Simulation summary

Formula & Space group & Case & Functional & Remark & Result \\
\hline
thermal ALD of RuSi with Ru(CO)$_5$ as the first precursor and SiH$_4$ then H$_2$ as co-reactants on the Ru/Si-terminated (110) face of CsCl-structured RuSi & - & doses: 10 Pa for 2 s then 100 Pa for 10 s then 100 Pa for 10 s, with 5 s purges & a mean-field microkinetic model on r2SCAN+rVV10//rev-vdW-DF2 (worse than guessing on published processes) & this model missed its lab check; growth from the precursor alone may be false; the model has no sink for the precursor's carbon, so any that stays limits growth; unlimited, CVD-like growth from an endless supply of gas, off the film's composition & net Ru growth per cycle (300 °C) 7100 atoms/nm²; net Si growth per cycle (300 °C) 11000 atoms/nm² \\
amorphous Ga-Zn oxide (Ga:Zn = 1:5) & - & O vacancy (charge +1; the missing O was bonded to 4 Zn; nearest metals Zn at 1.7 Å, Zn at 1.9 Å, Zn at 2.1 Å, Zn at 2.5 Å and Zn at 3.4 Å) & DFT-r2SCAN & not checked against measurements; a learned potential made the glass; this form is never the stable one in HSE06 & standard deviation of the whole ESR pattern from In, Ga and H hyperfine splittings 0.2 mT; standard deviation of the whole ESR pattern from In, Ga and H hyperfine splittings (without the nucleus that adds most) 0.1 mT; participation ratio of the spin (as a share of a cell of about 150 atoms) 0.074 \\
otherwise clean Si(001)-2×1, with one Sb atom in the nearest like top site that isn't bonded to the site & - & reaction H* + H* → H2(g) (recombinative desorption) at neighbouring atoms of two dimers in one row (Si-H and Si-H), 2.36 nm² cell & transition-state theory on r2SCAN+rVV10 & this method missed its lab check on barriers; a bare dimer is flat rather than buckled in some state & log10 of the rate constant of crossing the barrier in s⁻¹ (400 °C) -2.7; log10 of the rate constant of crossing the barrier in s⁻¹ (600 °C) 1.2; log10 of the rate constant of crossing the barrier in s⁻¹ (800 °C) 3.6; log10 of the rate constant of crossing the barrier in s⁻¹ (1000 °C) 5.3 \\
nickel monosilicide & Pnma & dissolved Zn, chemical-potential range limited by precipitation of the pure elements or by vacancies forming spontaneously, without other compounds as competing phases & RPBE on r2SCAN geometries & not checked against measurements & equilibrium activation energy of diffusion as an interstitial, from its most stable site (Ni-rich) 3.97 eV; equilibrium activation energy of diffusion as an interstitial, from its most stable site (Si-rich) 3.05 eV \\
OH-terminated amorphous Al$_2$O$_3$ (7.2 OH nm⁻²) & - & reaction O-H* + HfCp2Me2 → O-Hf(C5H5)2Me* + CH4 (HfCp2Me2 = bis(cyclopentadienyl)dimethylhafnium), 1.11 nm² of surface per supercell & HSE06-D3(BJ)//r2SCAN+rVV10 & r2SCAN+rVV10 missed its lab check on barriers; includes a surface proton's move; one patch of a glass that a learned potential made; the slab has a lower form & activation barrier (from the adsorbed state) 0.33 eV \\
Al in fcc Cu at the Σ = 11 symmetric tilt boundary, GB plane (113), rotation axis [1$\bar{1}$0] & - & one impurity atom per 0.85 nm² & DFT-PBEsol & only its sign in r2SCAN was checked against measurements & Rice-Wang change in the work of separation per solute atom (negative if embrittling) (solute at its most stable site on either fracture surface) 0.01 eV \\
HNEtMe adsorbed on Ir(111), with a quarter layer of O in fcc hollows (2×2) & - & 0.98 intact molecules per nm² & rev-vdW-DF2 & not checked against measurements & adsorption energy (negative if bound) -1.60 eV \\
CoCl2(10-14) & - & reaction Co(OCH3)* + Cl* → Co vacancy + CoCl(OCH3)(g) at a top Co atom (originally bonded to 5 Cl), 1.49 nm² cell & ωB97M-V//r2SCAN+rVV10 & not checked against measurements; its electronic state is in doubt & desorption energy of the etch product 3.48 eV \\